DFT results

Hg2Te2Se3S (Cm), under biaxial strain of +0.75% in the (001) plane by r2SCAN+D4 => calculated smallest direct gap 0.780 eV
Cs2KYCl6 (Fm-3m) by optB88-vdW => calculated smallest direct gap 5.186 eV
Al2TeSe4 (I4/m) by AK13 => calculated smallest direct gap 2.361 eV
TaInSeCl4 (C2) by HSE06 => calculated smallest direct gap 2.566 eV
GeSb2STe3 (R3m) by HSE06 => calculated smallest direct gap 0.369 eV
CdInSbTe (R3m) by HSE06 => calculated smallest direct gap 0.742 eV
Sn4TiS4Se6 (P3m1), under an applied pressure of 1 GPa by CAM-B3LYP => calculated smallest direct gap 3.643 eV
RbIBr2 (R-3m) by r2SCAN => calculated smallest direct gap 2.342 eV
CsLiCdS2 (P3m1) by LDA (VWN) => calculated smallest direct gap 1.321 eV
TiSiC2 (Pmn21) by r2SCAN => calculated smallest direct gap 1.453 eV
Ga7PAs6 (I-4m2) by HISS => calculated smallest direct gap 2.032 eV, hole mass (harmonic mean over directions) 0.169 m_e
Be5Se2Te3 (I-4m2), under an applied pressure of 12 GPa by r2SCAN => calculated smallest direct gap 1.946 eV
YScAl2N4 (C2/m) by RS-DDH => calculated smallest direct gap 2.686 eV
AlBrI2 (Cm) by HSE06+D3 => calculated smallest direct gap 3.412 eV
brownmillerite Sr2In2O5 by DD-PBE0 => calculated smallest direct gap 3.098 eV
Sn3S2Se4 (P-3m1), +4.5% biaxial strain in the (0001) plane by HSE06+D3 => calculated smallest direct gap 1.212 eV, energy relative to the unstrained cell 40.68 meV/atom, mean in-plane stress, positive in tension 5.268 GPa